Computed values

An F atom (in F4W; bonded to W, and to Hf of the surface; F-W 2.25 Å, F-surface Hf 2.06 Å) of the adsorbed product of the step WF5* → WF4* + F* (earlier: WF6 dissociates at its bond to F) on bare m-HfO2(-111) surface (θ = 0.76 nm⁻²) was studied in r²SCAN ΔSCF on r²SCAN+rVV10 geometries (remark: its lab check passed, but had no case like this; the product may have lower forms), where its F 1s binding energy (referenced to the vacuum level of the adsorbate-free surface, calibrated to one measured line) equals 690.08 eV.
Within harmonic transition-state theory on r²SCAN+rVV10//rev-vdW-DF2, HI* + F* → HF* + I* over Ru(0001) at an F precoverage of 11.8 per nm² (slab cell with a surface area of 1.02 nm²) (remark: the same calculation in rev-vdW-DF2 missed its lab check on clean surfaces' barriers; the barrier may be far too high, as the top wasn't joined to the reactant; a lower path, on which other bonds change too, may exist; no saddle, as the path falls straight to the products) is found to have a log10(kf/s⁻¹) at 200 °C, per site at unit coverages of 9.9, a log10(kf/s⁻¹) at 300 °C, per site at unit coverages of 10.3 and a log10(kf/s⁻¹) at 400 °C, per site at unit coverages of 10.6.
Within TASK, oxygen-vacancy–nitrogen complex near the interface of an amorphous Al2O3 film on amorphous InGaZnO4 (2.0 Å into the a-Al2O3 from interface 2) (remark: one site in one model; shallow levels aren't counted; the passivant doesn't stay bonded at the defect; includes a wider rearrangement of the stack; a more oxidized form may be more stable; a charge that is stable in HSE06 wasn't tried in r2SCAN; its depth differs with its charge) is found to have an equilibrium charge state for EF = E_VBM of a-InGaZnO4 of 5 e.
Within r²SCAN+rVV10//rev-vdW-DF2, adsorbed CoF2 on Co/Si-terminated CoSi2(110) (remark: the same calculation in rev-vdW-DF2 missed its lab check; some starts fell apart, so it may be short-lived) is found to have an adsorption energy E_ads (negative = bound) of -2.42 eV and a formation energy (reference species: Co(s), HF(g), H2(g)) of -0.50 eV.
atomic F on the Mo/Si-terminated tetragonal MoSi2(110) surface (weakest-bound F at 9.3 atoms/nm² (5/cell), most stable site, others still adsorbed) was studied in rev-vdW-DF2 (remark: metastable, as a structure with a displaced host atom lies lower), where its F vib. freq. (fixed host, min. of 3 modes) equals 124 1/cm, its second lowest of the three F normal-mode frequencies in a rigid host equals 217 1/cm and its F local vibrational mode (LVM) frequency, highest of three, host frozen equals 512 1/cm.
A W_Si center in 3C-SiC (neutral charge state, spin magnetic moment 2 μB) was studied in r²SCAN + T-matrix and Boltzmann transport (remark: this method missed its lab check; leaves out scattering by the defect's spin or reorientation), where its critical defect concentration for a 10% drop in κL at 300 K equals 2.2e+18 cm⁻³ and its critical defect concentration for a 50% drop in κL at 300 K equals 4.4e+19 cm⁻³.
the gas-phase reaction Ta(NH2)F4 + NH3 → Ta(NH2)2F3 + HF was studied in collision-limit rate theory on r²SCAN-D4//ωB97X-D3(BJ) (remark: the same calculation in ωB97M-V missed its lab check on rates; no saddle was found, and the real rate may be far lower), where its log10 of the upper-bound bimolecular rate constant in cm³/(molecule·s) at 100 °C (high-pressure limit) equals -21.1, its log10 of the upper-bound bimolecular rate constant in cm³/(molecule·s) at 200 °C (high-pressure limit) equals -18.6, its log10 of the upper-bound bimolecular rate constant in cm³/(molecule·s) at 300 °C (high-pressure limit) equals -16.9 and its log10 of the upper-bound bimolecular rate constant in cm³/(molecule·s) at 400 °C (high-pressure limit) equals -15.7.
Within TASK, an O vacancy near the interface of amorphous HfO2 on amorphous Al2O3 (0.1 Å into the amorphous Al2O3 from interface 1, at a site bonded to 1 Al + 2 Hf) (remark: one site in one model; the glass itself may hold the carrier; the same calculation in HSE06 missed its lab check) is found to have an Et − Ev (-1/-2), a-HfO2 of 5.17 eV.